MACE-MPA-0+D3(BJ) (machine-learned potential) predicts that rhombohedral Ga2SeS (No. 160) (ordering with R3m symmetry, 50% of pairs unlike) has an energy per atom referenced to the P2/m atomic arrangement of -0.310 meV atom⁻¹.
vdW-DF2 predicts that B4N3P (Amm2) has a GH of 229.4 GPa, an isotropic Young's modulus in the Voigt–Reuss–Hill (VRH) scheme of 527.2 GPa, a Hill-averaged Poisson ratio of 0.149, an empirically estimated Vickers hardness of 34.64 GPa and a longitudinal wave velocity of the polycrystalline aggregate of 13.29 km s⁻¹.
PBEsol gives InCuO (P21/m) (at 3 GPa) a DOS near EF (about ±0.4 eV) of 0.184 states/eV per atom.
MACE-MPA-0 (machine-learned potential) gives orthorhombic DyRu2BP (No. 63) a min. optical phonon freq. at Γ (imag. as negative) of 82.67 1/cm.
r2SCAN predicts that monoclinic SnHg5S3TeSe2 (No. 8) (remark: doubtful) has a formation energy from the elements of -0.17 eV per atom.
HSE06 gives In2Al2NSb3 (Pmm2) a computed band gap of 0.00 eV.
HSE06 gives Ti2RuNiBi2 (I-42d) (-0.8% biaxial strain in the (001) plane) an ε⊥ (normal to the (001) plane) of 0.717 %.
r2SCAN gives Ti7Ni (Im-3m) a Hill-averaged Poisson ratio of 0.377, a longitudinal wave velocity of the polycrystalline aggregate of 5.666 km s⁻¹, a polycrystalline transverse sound velocity of 2.518 km s⁻¹ and a Debye characteristic temperature from elastic data of 335.5 K.
LDA predicts that a nanosheet of HfSn3Se8 has a computed band gap of 0.00 eV.
PBEsol gives trigonal Mg3Zn3Se5Te (No. 156) a unit cell dimension a of 4.145 angstrom, a c lattice constant of 20.33 angstrom, a ρ_calc of 4.346 g/cm³ and a nearest-neighbor distance averaged over all atoms of 2.505 angstrom.
PBEsol predicts that tetragonal Ti2Zr2O (No. 123) (biaxial ε∥ = +1.6%, (110) plane) has a R(589 nm) of 61.36 %, a 589 nm refractive index of 3.106, an extinction coefficient at 589 nm of 3.910, a 193 nm refractive index of 1.033 and an extinction coefficient at 193 nm of 1.888.
r2SCAN gives tetragonal RhPdP (No. 129) a cell volume per atom of 14.4 A^3/atom.
LDA gives cubic CO2 (No. 205) (0.5 GPa) a computed band gap of 7.27 eV.
HSE06 gives orthorhombic Hf2TaSi2Ge (No. 65) a DOS near EF (about ±0.2 eV) of 0.385 states/eV per atom.
HSE06 predicts that monoclinic SrCaMg4O6 (No. 12) (biaxial ε∥ = +0.5%, (001) plane) has a computed direct band gap of 4.942 eV, a strain-induced change in total energy of 0.439 meV atom⁻¹ and a mean in-plane stress σ∥ (positive = tensile) of 1.426 GPa.
PBEsol predicts that trigonal Fe3CoPdMn (No. 156) (20 GPa) has a DOS near EF (about ±0.2 eV) of 1.274 states/eV per atom, a spin polarisation in the vicinity of the Fermi level of 1.00 % and a highest spin magnetic moment among all atomic sites of 2.240 Bohr magnetons.
PBEsol predicts that tetragonal ZrNbPd12Sb2 (No. 139) has a cell volume per atom of 15.6 A^3/atom.
PBEsol gives LuMn6Se8 (Fm-3m) (remark: not the ground state) a DOS near EF (about ±0.4 eV) of 0.894 states/eV per atom, a spin polarisation in the vicinity of the Fermi level of -64.01 % and a highest spin magnetic moment among all atomic sites of 3.918 Bohr magnetons.
HSE06 predicts that monoclinic Zn4Pd6SnPb (No. 12) has a cell volume per atom of 15.8 A^3/atom.
LDA gives tetragonal Ti2Nb3Ru5 (No. 123) (+4.5% shear deformation between [001] and [110]) a DOS near EF (about ±0.2 eV) of 0.944 states/eV per atom.
r2SCAN+rVV10 predicts that Cs2BiF6 (Fm-3m) (remark: doubtful: the average over energy may be far from the value at the Fermi level itself, and can even change the other way) has a DOS near EF (about ±0.2 eV) of 0.541 states/eV per atom.
revTPSS predicts that tetragonal TiRuFe2 (No. 123) (remark: not the ground state) has a DOS near EF (about ±0.2 eV) of 0.981 states/eV per atom, a mean Fermi speed of 3.026 10⁵ m/s, a spin polarisation in the vicinity of the Fermi level of -8.25 % and a highest spin magnetic moment among all atomic sites of 2.488 Bohr magnetons.
r2SCAN+D3(BJ) predicts that trigonal WReS4 (No. 164) has a computed band gap of 0.00 eV.
r2SCAN predicts that Al7P5Sb2 (R3m) has a hole effective mass (harmonic mean over directions) of 0.283 m_0.